First-principles data

formula; space group; theory; remark; net magnetization [Bohr magnetons per atom]
ScHf2N2; Immm; r²SCAN; -; 0.0
In3AsTeSe2; Cm, No. 8; r²SCAN+rVV10; -; 0.0
NbMo2Re; Immm, No. 71; r²SCAN; -; 0.0
HfMo2O8; C2/m, No. 12; optB86b-vdW; -; 0.0
HfWO4; P-1, No. 2; r²SCAN; -; 0.0
Zr3CN2; P-3m1, No. 164; r²SCAN; -; 0.0
Au7Hg; Fm-3m, No. 225; r²SCAN+rVV10; -; 0.0
(NH4)2NaAlF6; Fm-3m, No. 225; r²SCAN; -; 0.0
zircon-type LuPO4; I41/amd; HSE06; -; 0.0
Ti4SnO10; P-1; r²SCAN+rVV10; -; 0.0
Hf3Te; P4/nmm; r²SCAN+rVV10; -; 0.0
ScZr2Bi; I-4, No. 82; r²SCAN+rVV10; the magnetic order is undecided; 0.1